According to PET-OMat-S (machine-learned potential), BaCaZnIn (space group F-43m) has a mean atomic volume of 32 A^3/atom.